Computed values

formula & functional & potential at the clearing threshold [eV] & distance to the nearest phase transition [eV] & segregation energy E$_{seg}$ [eV] \\
\hline
Sn in the Si(001) surface at a strain of +4% and Br chemical potential Δμ = −0.29 eV & DFT-r2SCAN & -1.12 & 0.78 & -0.156 \\